Computed values

O vacancy near the interface of monoclinic HfO2 with its (001) face on amorphous SiO2, 5.9 Å into monoclinic HfO2 from interface 2, site bonded to 3 Hf by HISS (remark: one site in one model; the same calculation in HSE06 missed its lab check) => effective electron correlation energy, U_eff, of the defect in charge state +1 0.44 eV, effective electron correlation energy, U_eff, of the defect in charge state 0 1.34 eV, effective electron correlation energy, U_eff, of the defect in charge state -1 0.21 eV
isolated system of one neutral phosphorus atom and one neutral lutetium atom, for the lowest state found, signed by the polarity of the lutetium end by scalar-relativistic r²SCAN => electric dipole moment at an internuclear distance of 2 Å 5.26 D, electric dipole moment at an internuclear distance of 2.2 Å 6.33 D
In-Ga-Zn oxide (amorphous, 1:2:1 metal atomic ratio), H atom (of a hydroxyl; nearest O at 0.981 and 1.98 Å; its O has Ga at 2.03 Å (which has 5 O), Ga at 2.05 Å (5 O), Zn at 2.22 Å (5 O)) at interstitial H (charge +1; as a hydroxyl; nearest metals Ga at 2.4 Å, Ga at 2.4 Å, Zn at 2.4 Å, Ga at 2.7 Å and Zn at 2.9 Å) by LAK on r²SCAN geometries (remark: such values missed their lab check, which had only other elements; a learned potential made the glass) => C_Q(²H) 0.243 MHz, quadrupole asymmetry parameter η 0.04
In2O3 in the amorphous state, In atom (bonded to 5 O and 1 H; to 6 O without the defect; 1.96 Å from the defect) at an O vacancy holding two H (charge +2; as one H on metal and a hydroxyl; the missing O was bonded to 4 In; nearest metals In at 2.0 Å, In at 2.1 Å, In at 2.7 Å, In at 2.8 Å and In at 3.8 Å) by r²SCAN (remark: such values missed their lab check, which had only other elements; a learned potential made the glass) => QCC C_Q for In-115 -213 MHz, quadrupole asymmetry parameter η 0.86
gaseous Si(OEt)3, name: triethoxosilicon by binary-encounter-Bethe (BEB) theory on Hartree-Fock orbitals with an ωB97M-V threshold (remark: not checked against measurements) => total ionization cross section at an incident electron energy of 8 eV 0.0954 Å², total ionization cross section at an incident electron energy of 10 eV 0.377 Å², total ionization cross section at an incident electron energy of 12 eV 0.621 Å², total ionization cross section at an incident electron energy of 15 eV 2.02 Å², total ionization cross section at an incident electron energy of 20 eV 6.45 Å², total ionization cross section at an incident electron energy of 30 eV 13.9 Å²
a shorted capacitor of wurtzite Al0.75Sc0.25N (0001) between Si-ended CoSi2(111) electrodes, 8 cation planes thick, ordered alloy with zigzag chains of the rarer cation, fluorite-type CoSi2 strained to fit the film, abrupt single-domain model by r²SCAN+rVV10 (remark: not checked against measurements) => bulk-averaged out-of-plane polar cation–anion offset Δz_bulk 0.55 Å
vapor-phase ligand metathesis of Co(CH2CHCH2)(CO)3 with BH3 giving CoH(CO)3 and BH2CH2CHCH2 by transition-state theory with Eckart tunneling on PW6B95-D3(BJ)//ωB97X-D3(BJ) (remark: not checked against measurements) => decadic logarithm of the reaction rate constant in cm³ per molecule per second at 100 °C in the high-pressure limit -19.9, decadic logarithm of the reaction rate constant in cm³ per molecule per second at 200 °C in the high-pressure limit -18.5, decadic logarithm of the reaction rate constant in cm³ per molecule per second at 300 °C in the high-pressure limit -17.6, decadic logarithm of the reaction rate constant in cm³ per molecule per second at 400 °C in the high-pressure limit -16.9
adsorbed F2 on bare Ru(0001), coverage 0.99 per nm², reacted: split into 2 × F (on Ru), 1 F-F bond opened by r²SCAN+rVV10 => nonlocal correlation contribution to the adsorption energy (dispersion) -0.17 eV
gas-phase reaction GaF3(C2H4) → GaF3 + C2H4 by r²SCAN-D4//PBE0-D3(BJ) (remark: this method missed its lab check) => bond dissociation enthalpy (BDE) at 298 K 73.1 kJ mol⁻¹
o-ZrO2 (Pca21) with 6.25 cation % Y filled layer by layer into adjacent cation planes stacked along [001] and compensating vacancies at 1.56% of the O positions, mechanically free, Zr30Y2O63 cell, monodomain, long axis as 1, polarization as 3, sign of P taken from the fluorite reference by r²SCAN+rVV10 (remark: not checked against measurements) => elastic stiffness C44 75 GPa, elastic stiffness C55 72 GPa, elastic stiffness C66 104 GPa
monoclinic (P21/c) HfO2 with Gd on 3.12% of the cation sites and F on 1.56% of the anion sites, stress-free, one quasi-random Hf31GdO63F cell by HSE06 on r²SCAN+rVV10 geometries (remark: not checked against measurements; 4f levels left out) => calculated band gap (counting any defect levels) 5.73 eV
Si(111), with one H on each top Si atom, band of the antisymmetric deformation of CH3 bonded to C (mixed with the scissor of CH2 bonded to C and N; 7 modes per cell) at the reacting site after the step Si-H* + Hf(NEtMe)4 → Si-Hf(NEtMe)3* + HNEtMe, 1.2 nm² cell by rev-vdW-DF2 (remark: the product may have lower forms) => harmonic freq. (intensity-weighted avg.) 1430 1/cm